Simulation summary

compound & system & functional & remark & result \\
\hline
a-InGaZnO$_{4}$ (cooling rate 270 K/ps) & Zn atom (with a share of the trapped electrons; neighbours O at 1.99, 2.12 and 2.15 Å; nearest metal Zn at 2.50 Å; 1.81 Å from the defect) at an O vacancy holding one H (charge -1; as H on metal; the missing O was bonded to 1 In, 1 Ga and 2 Zn; nearest metals Zn at 1.7 Å, Zn at 1.8 Å, Ga at 1.8 Å, In at 2.6 Å and Zn at 3.3 Å) & LAK on r2SCAN geometries & such values missed their lab check; a learned potential made the glass; it may ionize in a larger cell; metals trap two of the electrons, and in HSE06 such forms are almost never as stable as charge +1 & C_Q(⁶⁷Zn) -17.5 MHz; asymmetry parameter η of the electric field gradient tensor 0.73 \\
non-crystalline In–Ga–Zn oxide with [In]:[Ga]:[Zn] = 5:1:3 & Zn atom (bonded to 4 O; 3.54 Å from the defect) at an O vacancy (charge +2; the missing O was bonded to 2 In, 1 Ga and 1 Zn; nearest metals In at 2.3 Å, In at 2.3 Å, Zn at 2.5 Å, Ga at 2.9 Å and In at 3.3 Å) & r²SCAN & such values missed their lab check; a learned potential made the glass; the structure isn't a minimum in HSE06; includes a lasting rearrangement of the glass & C_Q(⁶⁷Zn) 26.4 MHz; asymmetry parameter η of the electric field gradient tensor 0.43 \\
non-crystalline In–Ga–Zn oxide with [In]:[Ga]:[Zn] = 1:1:4 & Zn atom (bonded to 4 O; 3.08 Å from the defect) at interstitial H (charge -1; as H on metal; nearest metals Zn at 1.7 Å, In at 2.0 Å, Zn at 2.4 Å, Zn at 3.1 Å and Ga at 3.3 Å) & r²SCAN & such values missed their lab check; a learned potential made the glass; usually not the lowest form at this charge & C_Q(⁶⁷Zn) -10.7 MHz; asymmetry parameter η of the electric field gradient tensor 0.50 \\
non-crystalline In–Ga–Zn oxide with [In]:[Ga]:[Zn] = 1:3:6 & Zn atom (bonded to 3 O and 1 H; to 4 O without the defect; 1.95 Å from the defect) at an O vacancy holding one H (charge -1; as H on metal; the missing O was bonded to 1 Ga and 3 Zn; nearest metals Ga at 1.8 Å, Zn at 1.9 Å, Zn at 2.2 Å, Zn at 2.6 Å and Zn at 3.3 Å) & r²SCAN & such values missed their lab check; a learned potential made the glass; metals trap two of the electrons, and in HSE06 such forms are almost never as stable as charge +1 & C_Q(⁶⁷Zn) 31.5 MHz; asymmetry parameter η of the electric field gradient tensor 0.69 \\
amorphous In-Zn oxide (In:Zn = 1:1) & Zn atom (bonded to 4 O; 3.00 Å from the defect) at interstitial H (charge -1; as H on metal; nearest metals Zn at 1.8 Å, In at 1.9 Å, Zn at 2.0 Å, Zn at 3.0 Å and In at 3.1 Å) & HSE06 on r2SCAN geometries & such values missed their lab check; a learned potential made the glass; it may ionize in a larger cell; usually not the lowest form at this charge & C_Q(⁶⁷Zn) -18.8 MHz \\
a-In-Zn-O (cation ratio In:Zn = 1:5) & Zn atom (bonded to 4 O at 1.96 to 2.01 Å), pristine, quenched model 2 & LAK on r2SCAN geometries & such values missed their lab check; a learned potential made the glass; the sign means little, as η is near 1 & C_Q(⁶⁷Zn) 15.3 MHz \\
non-crystalline In–Ga–Zn oxide with [In]:[Ga]:[Zn] = 1:1:2 & Zn atom (bonded to 5 O; 3.31 Å from the defect) at an O vacancy (charge 0; the missing O was bonded to 2 Ga and 1 Zn; nearest metals Ga at 1.5 Å, Ga at 1.8 Å, Ga at 3.2 Å, Zn at 3.3 Å and Zn at 3.4 Å) & r²SCAN & such values missed their lab check; a learned potential made the glass; includes a lasting rearrangement of the glass & C_Q(⁶⁷Zn) -23.5 MHz; asymmetry parameter η of the electric field gradient tensor 0.36 \\
non-crystalline In–Ga–Zn oxide with [In]:[Ga]:[Zn] = 1:3:2 & Zn atom (bonded to 4 O at 1.93 to 2.09 Å), pristine, quenched model 1 & LAK on r2SCAN geometries & such values missed their lab check; a learned potential made the glass; the sign means little, as η is near 1 & C_Q(⁶⁷Zn) 19.6 MHz \\